Within rev-vdW-DF2, Br_Mo in Mo(110) (site depth 2.1 Å) (remark: this method missed its lab check on pure metals) is found to have an E_f(Br_Mo) vs. HBr(g) − 0.5 H₂(g) and solid Mo of 3.56 eV and a ΔE_seg (this site minus the equivalent site at 4.4 Å depth) of 0.24 eV. Within harmonic transition-state theory on optB88-vdW//rev-vdW-DF2, the reaction C2H2* → 2 CH* on Co/Si-terminated CoSi(100) (remark: the same calculation in rev-vdW-DF2 missed its lab check on barriers) is found to have a log10(k1/s⁻¹), forward step, T = 200 °C of -0.7, a log10(k1/s⁻¹), forward step, T = 300 °C of 1.8, a log10(k1/s⁻¹), forward step, T = 400 °C of 3.5, a log10(k_rev/s⁻¹) at 300 °C, per site at unit coverages of 1.7 and a reactive sticking coefficient at 300 °C (log10) of 0.0. Within r²SCAN+rVV10, the band of the skeletal bend at B bonded to two Cl and Si (mixed with the skeletal bend at Si bonded to B and three Si; motion of the slab's own bonds; one mode per cell) at the reacting site after the step Si-H* + BCl3 → Si-BCl2* + HCl on H-passivated Si(100)-2×1 surface made up of H–Si–Si–H dimers (1.2 nm² supercell) (remark: the product may have lower forms; less sure, as it couples to atoms that were held) is found to have a proportion of the band due to the named motion of 47 %. the gas-phase reaction WCp(CO)2(NO) → WCp(CO)2 + NO was studied in a collision-limit estimate on ωB97M(2)//PBE0-D3(BJ) (remark: not checked against measurements; a ground state's spin is unsure), where its common logarithm of an upper bound on the high-pressure-limit rate constant in s⁻¹ at 200 °C equals -26.6, its common logarithm of an upper bound on the high-pressure-limit rate constant in s⁻¹ at 300 °C equals -18.5 and its common logarithm of an upper bound on the high-pressure-limit rate constant in s⁻¹ at 400 °C equals -12.8. Within ωB97M(2) with measured sublimation enthalpies and rev-vdW-DF2's formation energy of the solid, the reaction 1/2 [RhCl(PF3)2]2(g) + 4/3 Al(CH3)3(g) → RhAl(s) + 1/3 AlCl3(g) + 2 PF3(g) + 4 CH3(g) (remark: the same calculation in ωB97M-V missed its lab check) is found to have a ΔH(298 K) of reaction of 4.96 eV. a slab model of the monoclinic HfO₂ (001) surface (P21/c, free-standing, 4 cation layers) (2 H₂O(ads) per side per cell, cell area 26 Å²) was studied in r²SCAN+rVV10 (remark: not checked against measurements), where its average bond length in cation layer 1 from the surface (averaged over both surfaces) equals 2.131 Å and its average bond length in cation layer 2 from the surface (averaged over both surfaces) equals 2.123 Å. Within ωB97X-D3(BJ), gaseous ReO3⁺ (singlet, cation of: rhenium trioxide) is found to have a Re Hirshfeld charge of 1.35 e and a net charge on each O atom from Hirshfeld population analysis of -0.12 e. Within r²SCAN, N at the coincidence interface of Rh(111) with N-terminated WC-type TaN(0001) (one solute per 1.00 nm² of interface, lattice-matched at 16:13 surface cells with a 13.9° twist, mismatch strain of 1.5% and 1.5% taken up by TaN) (remark: not checked against measurements; an idealized interface, with no sites tried inside the TaN; the host has moments that may be an artifact; the fracture surfaces are metastable) is found to have an interstitial-solute segregation energy to the TaN fracture surface from bulk rhodium (negative for favorable segregation) of -0.68 eV. dissociation of adsorbed SiCl₂I₂ into adsorbed SiClI₂ and an adsorbed Cl atom on Si-terminated PtSi(011) (axes b < a < c) was studied in harmonic transition-state theory on RPBE//rev-vdW-DF2 (remark: further bonds break past the saddle), where its reactive sticking coefficient at 300 °C (log10) equals -12.0. Within scalar-relativistic ωB97M-V, the isolated neutral Al–Cs diatomic system (lowest electronic state found, head-on collision, vs. center-of-mass energy) (remark: not checked against measurements) is found to have a minimum internuclear distance at a collision energy of 1 eV of 2.411 Å, a minimum internuclear distance at a collision energy of 3 eV of 2.143 Å, a minimum internuclear distance at a collision energy of 10 eV of 1.787 Å, a minimum internuclear distance at a collision energy of 30 eV of 1.462 Å, a minimum internuclear distance at a collision energy of 100 eV of 1.097 Å and a minimum internuclear distance at a collision energy of 300 eV of 0.805 Å. The reaction PH3(g) → PH2* + H* (dissociative adsorption) at the two atoms of one dimer (bare Si and bare Si) on bare Si(001)-2×1 surface with one C atom occupying the closest equivalent top-layer position that has no bond to the site (surface cell area 2.36 nm²) was studied in r²SCAN+rVV10 (remark: this method missed its lab check on barriers), where its barrier height referenced to the adsorbed state equals 0.68 eV, its energy of the transition state above the separated reactants equals -0.58 eV and its activation energy for the back reaction equals 1.83 eV. A Cl atom (bonded to Ti of the surface) of reacted HCl (split into Cl (on Ti) and H (on Ti)) on clean TiN(100) surface (0.86 nm⁻² coverage) was studied in PBEsol ΔSCF on r²SCAN+rVV10 geometries (remark: its lab check passed, but had no case like this; other products may be lower), where its chlorine 2p3/2 electron binding energy below the Fermi level after calibration against a single experimental peak equals 197.99 eV.